DFT results

Calculations on orthorhombic MnCrSe2Br (Pnma) with r2SCAN+rVV10 (remark: the magnetic order is undecided) yield a largest site-resolved magnetic moment of 4.37 μ_B, a spontaneous magnetization of 0.84 T and an energy of the lowest non-ferromagnetic order relative to the ferromagnetic state of 1 meV per magnetic atom.

Calculations on monoclinic CsIn3Te5 (Cm) with r2SCAN+rVV10 yield a magnetic moment per atom of 0.00 Bohr magnetons per atom.